## LiAs₃O₈ (C2/m), +3% (001) biaxial strain, out-of-plane dimension fixed
r²SCAN results
remark: doubtful
directionally averaged hole effective mass (harmonic mean): 2.894 mₑ

## SnGe5SeTe5 (Cm)
r²SCAN results
remark: doubtful
directionally averaged hole effective mass (harmonic mean): 0.246 mₑ

## CuAlTe2 (I-42d), +1.6% uniaxial strain along [100], other dimensions held
GGA-PBEsol results
directionally averaged hole effective mass (harmonic mean): 0.235 mₑ
elastic strain energy: 1.598 meV/atom
uniaxial tensile stress (negative in compression): 1.242 GPa

## AgAlZr₂O₆ (Pmm2)
GGA-PBEsol results
remark: doubtful
directionally averaged hole effective mass (harmonic mean): 3.015 mₑ

## BaAg₂SiS₃Se (Cmm2)
mBJ results
directionally averaged hole effective mass (harmonic mean): 0.629 mₑ

## tetragonal SrSnO3 (I4/mcm), +3% biaxial strain in the (001) plane, other dimensions held
HSE results
remark: doubtful
directionally averaged hole effective mass (harmonic mean): 1.639 mₑ

## Li₂CeN₂ (P-3m1)
r²SCAN results
directionally averaged hole effective mass (harmonic mean): 0.992 mₑ

## LaGaN2 (P3121), -2.4% uniaxial strain along [0001]
mBJ results
directionally averaged hole effective mass (harmonic mean): 1.536 mₑ

## C₁₀H₄F₃NO₂S (P2₁/c), pressure: 8 GPa
LAK results
remark: doubtful
directionally averaged hole effective mass (harmonic mean): 4.243 mₑ

## AlSn₂NbO₆ (Amm2)
r²SCAN results
directionally averaged hole effective mass (harmonic mean): 0.532 mₑ

## CaAl₂Te₄ (I422), +2% (110) biaxial strain
GGA-PBEsol results
directionally averaged hole effective mass (harmonic mean): 0.475 mₑ
elastic strain energy: 5.049 meV/atom
mean in-plane normal stress in the tension-positive convention: 1.370 GPa

## Pb₄ZnS₅ (I4)
LAK results
remark: doubtful: the cell isn't fully relaxed
directionally averaged hole effective mass (harmonic mean): 0.530 mₑ

## SbGaO3 (Cm)
OFR2 results
directionally averaged hole effective mass (harmonic mean): 1.400 mₑ

## C₂H₂N₂Se (Pnma)
r²SCAN+D3(BJ) results
directionally averaged hole effective mass (harmonic mean): 3.053 mₑ

## rubidium bromide (R3m), cell parameters taken from RbCl
r²SCAN+D3(BJ)-ATM results
directionally averaged hole effective mass (harmonic mean): 1.248 mₑ

## Sb8Se5STe6 (Cm), +3% uniaxial strain along [100]
r²SCAN+D3(BJ) results
directionally averaged hole effective mass (harmonic mean): 0.455 mₑ
elastic strain energy: 1.967 meV/atom
uniaxial tensile stress (negative in compression): 0.696 GPa